Computed values

Within r²SCAN-D4//ωB97X-D3(BJ), the gas-phase dissociative electron attachment e⁻ + Sc(NH2)(NEtMe)2 → Sc(NH2)(NEtMe)⁻ + NEtMe (remark: not checked against measurements) is found to have a thermochemical threshold energy at 0 K of 3.08 eV. Within r²SCAN-D4//ωB97X-D3(BJ), the gas-phase dissociative ionization e⁻ + Ti(GeH3)(NMe2)3 → Ti(GeH3)(NMe2)2⁺ + NMe2 + 2 e⁻ (remark: not checked against measurements; a ground state's spin is unsure) is found to have a thermochemical threshold energy at 0 K of 9.76 eV. Within PBE0-D3(BJ)//ωB97X-D3(BJ), the gas-phase dissociative electron attachment e⁻ + SbMe2(NEtMe) → SbMe2 + NEtMe⁻ (remark: not checked against measurements) is found to have a thermochemical threshold energy at 0 K of 1.60 eV. gas-phase dissociative attachment (e + ZrCl3(NiPr2) → NiPr2⁻ + ZrCl3) was studied in ωB97M-V//ωB97X-D3(BJ) (remark: not checked against measurements), where its thermochemical threshold energy at 0 K equals 3.21 eV. the gas-phase dissociative electron attachment e⁻ + InMe2(tBu) → InMe2 + tBu⁻ was studied in CCSD(T)//ωB97X-D3(BJ) (remark: not checked against measurements), where its thermochemical threshold energy at 0 K equals 2.31 eV. the NbCl4⁻ + SiH3⁺ ion-pair channel of gas-phase Nb(SiH3)Cl4 under electron impact was studied in CCSD(T)//ωB97X-D3(BJ) (remark: not checked against measurements; a large triples correction), where its thermochemical threshold energy at 0 K equals 6.97 eV. the gas-phase dissociative ionization e⁻ + SiF(NMe2)2 → SiF(NMe2) + NMe2⁺ (rearranged) + 2 e⁻ was studied in PBE0-D3(BJ)//ωB97X-D3(BJ) (remark: not checked against measurements), where its thermochemical threshold energy at 0 K equals 7.82 eV. the gas-phase dissociative ionization e⁻ + SeMe(NiPr2) → Se(NiPr2) + CH3⁺ + 2 e⁻ was studied in CCSD(T)//ωB97X-D3(BJ) (remark: not checked against measurements), where its thermochemical threshold energy at 0 K equals 11.94 eV. the gas-phase dissociative ionization e⁻ + Zr(NH2)(NMe2) → Zr(NH2) + NMe2⁺ (rearranged) + 2 e⁻ was studied in ωB97M-V//ωB97X-D3(BJ) (remark: not checked against measurements; a ground state's spin is unsure; spin-contaminated), where its thermochemical threshold energy at 0 K equals 9.47 eV. the gas-phase dissociative electron attachment e⁻ + MnCp(CO)(NCMe) → MnCp(NCMe)⁻ + CO (NCMe: acetonitrile) was studied in B2GP-PLYP-D3(BJ)//ωB97X-D3(BJ) (remark: not checked against measurements; a ground state's spin is unsure; spin-contaminated; an electronic state is unsure), where its thermochemical threshold energy at 0 K equals 0.52 eV. the gas-phase ion-pair formation e⁻ + Mg(EtCp)(NH2) → Mg(EtCp)⁺ + NH2⁻ + e⁻ was studied in r²SCAN-D4//ωB97X-D3(BJ) (remark: not checked against measurements), where its thermochemical threshold energy at 0 K equals 9.26 eV. the gas-phase dissociative electron attachment e⁻ + Mg(EtCp)(OH) → Mg(EtCp)⁻ + OH was studied in CCSD(T)//ωB97X-D3(BJ) (remark: not checked against measurements), where its thermochemical threshold energy at 0 K equals 3.64 eV. e + Cr(CO)5(PF3) → CO + Cr(CO)4(PF3)+ + 2e (dissociative ionization, gas phase) was studied in ωB97M-V//ωB97X-D3(BJ) (remark: not checked against measurements; far from the other functionals; the double hybrid and the other functionals disagree; a ground state's spin is unsure), where its thermochemical threshold energy at 0 K equals 9.26 eV. Within CCSD(T)//ωB97X-D3(BJ), the gas-phase dissociative electron attachment e⁻ + SiF(OMe)3 → Si(OMe)3⁻ + F (remark: not checked against measurements) is found to have a thermochemical threshold energy at 0 K of 5.68 eV. the gas-phase dissociative electron attachment e⁻ + Hf(SiCl3)(NMe2)3 → Hf(NMe2)3⁻ + SiCl3 was studied in r²SCAN-D4//ωB97X-D3(BJ) (remark: not checked against measurements), where its thermochemical threshold energy at 0 K equals 3.25 eV. the gas-phase dissociative ionization e⁻ + GaH2(SMe) → GaH2 + SMe⁺ (rearranged) + 2 e⁻ was studied in B2GP-PLYP-D3(BJ)//ωB97X-D3(BJ) (remark: not checked against measurements), where its thermochemical threshold energy at 0 K equals 11.47 eV. Within ωB97M-V//ωB97X-D3(BJ), the gas-phase ion-pair formation e⁻ + VCl3(OtBu) → VCl2(OtBu)⁺ + Cl⁻ + e⁻ (remark: not checked against measurements) is found to have a thermochemical threshold energy at 0 K of 7.77 eV. Within B2GP-PLYP-D3(BJ)//ωB97X-D3(BJ), the gas-phase dissociative ionization e⁻ + La(NH2)(OiPr)2 → La(OiPr)2 + NH2⁺ + 2 e⁻ (remark: not checked against measurements) is found to have a thermochemical threshold energy at 0 K of 14.86 eV. Within ωB97M-V//ωB97X-D3(BJ), gas-phase formation of a rearranged NiPr2⁺ ion via e⁻ + ZrCl3(NiPr2) → ZrCl3 + NiPr2⁺ + 2e⁻ (remark: not checked against measurements) is found to have a thermochemical threshold energy at 0 K of 8.54 eV. Within CCSD(T)//ωB97X-D3(BJ), the gas-phase ion-pair formation e⁻ + Ta(NtBu)Br → TaBr⁻ + NtBu⁺ (rearranged) + e⁻ (remark: not checked against measurements; a ground state's spin is unsure) is found to have a thermochemical threshold energy at 0 K of 10.96 eV. Within CCSD(T)//ωB97X-D3(BJ), the gas-phase dissociative ionization e⁻ + SbCl3(py) → SbCl3 + pyridine⁺ + 2 e⁻ (py: pyridine) (remark: not checked against measurements) is found to have a thermochemical threshold energy at 0 K of 9.71 eV. Within PBE0-D3(BJ)//ωB97X-D3(BJ), the gas-phase dissociative ionization e⁻ + ZrCl3(hfac) → ZrCl3⁺ + hfac + 2 e⁻ (hfac: hexafluoroacetylacetonato) (remark: not checked against measurements) is found to have a thermochemical threshold energy at 0 K of 12.83 eV. the gas-phase dissociative electron attachment e⁻ + ZrF4(NCMe) → ZrF3(NCMe)⁻ + F (NCMe: acetonitrile) was studied in B2GP-PLYP-D3(BJ)//ωB97X-D3(BJ) (remark: not checked against measurements), where its thermochemical threshold energy at 0 K equals 4.25 eV. Within CCSD(T)//ωB97X-D3(BJ), the gas-phase ion-pair formation e⁻ + La(tBu)Cl2 → LaCl2⁻ + tBu⁺ + e⁻ (remark: not checked against measurements) is found to have a thermochemical threshold energy at 0 K of 7.94 eV.